Calculated properties

We ran PBEsol on rescaled r2SCAN geometries on the V_C–F complex in C1 Mo1 (P-6m2) (remark: not checked against measurements) and found that its base-10 logarithm of the number of vacancies per host atom needed to bind half of the fluorine atoms at 100 °C is -62.0, its base-10 logarithm of the number of vacancies per host atom needed to bind half of the fluorine atoms at 400 °C is -34.3 and its base-10 logarithm of the number of vacancies per host atom needed to bind half of the fluorine atoms at 800 °C is -21.4.
When interstitial fluorine just below the Si/Ti-terminated (0001) surface of Ti5Si3 (weakest-bound of 2 F_ads per cell (4.2 nm⁻²) taken to its lowest-energy site with depth between 2.15 and 4.3 Å, the rest remaining F_ads) is calculated with RPBE on rescaled rev-vdW-DF2 geometries (remark: the same calculation in rev-vdW-DF2 missed its lab check on pure metals), the ΔE vs. F(ads) is 0.52 eV.